Simulation summary

Sc2PbSnO6 [R-3]
functional: PBEsol
E_form: -2.46 eV per atom

SeS₂ [C2], C2 atomic arrangement with 33% mixed pairs
functional: LDA
E_form: -0.05 eV per atom

Sc5InN6 [Cmmm]
functional: LAK
remark: doubtful: it includes the strain energy of another functional's geometry
E_form: -1.72 eV per atom

CaMg₉Co₂ [P6/mmm]
functional: PET-OMat-S (machine-learned potential)
E_form: 0.07 eV per atom

Mg2Zn2STe3 [Pm]
functional: PBEsol
E_form: -0.63 eV per atom

Sr₃ZrMoO₇ [I4mm]
functional: PBE
E_form: -2.81 eV per atom

Ru₂P [Fm-3m]
functional: LDA
E_form: -0.32 eV per atom

YAlO₃ [R32]
functional: PBE
remark: doubtful: it includes the strain energy of another functional's geometry
E_form: -3.08 eV per atom
observed: YAlO3 (perovskite, Pnma): formation enthalpy -1813.4 kJ/mol (298 K)

KLaTiBiO₆ [F-43m]
functional: MACE-MPA-0 (machine-learned potential)
E_form: -2.36 eV per atom

Mg₂CdZnO₄ [Cm]
functional: r2SCAN
remark: doubtful: it includes the strain energy of another functional's geometry
E_form: -2.10 eV per atom

Nb3AsP2 [Cm], Cm order with 25% unlike pairs
functional: PBEsol
E_form: -0.98 eV per atom

TiO₂ [P4₂/nmc]
functional: revPBE
E_form: -2.77 eV per atom
observed: TiO2 (rutile, P42/mnm): formation enthalpy -944.75 kJ/mol, or -3.2639 eV/atom (298.15 K, oxygen combustion calorimetry)